Computed values

Within optB88-vdW//rev-vdW-DF2, the reaction H2O2* → OOH* + H* on Mo(110) precovered with 2.9 (CH3)3CN per nm² (1.75 nm² cell) (remark: the same calculation in rev-vdW-DF2 missed its lab check on clean surfaces' barriers; only an estimate, as no saddle converged; a reactant or product has no intact minimum) is found to have a saddle-point energy with respect to the gaseous reactant of -1.05 eV.
N₂H₄* → NH₂NH* + H* on Ru(0001) precovered with 9.8 CO/nm² (in-plane cell area 1.02 nm²) was studied in optB88-vdW//rev-vdW-DF2 (remark: the same calculation in rev-vdW-DF2 missed its lab check on clean surfaces' barriers; any barrier to entering the layer is left out), where its saddle-point energy with respect to the gaseous reactant equals -0.99 eV.
the splitting of adsorbed Rh(acac)(CO)₂ into Rh(CH₃C(O)CHC(CH₂)O)(CO)₂* and H* on Rh(211) with a preadsorbed O density of 7.9 per nm² (1.78 nm² cell, acac: acetylacetonate) was studied in r2SCAN+rVV10//rev-vdW-DF2 (remark: the same calculation in rev-vdW-DF2 missed its lab check on clean surfaces' barriers; the layer rearranges into a higher form than its reference, and a lower one may exist; the slab's lower magnetic state isn't used), where its saddle-point energy with respect to the gaseous reactant equals -1.12 eV.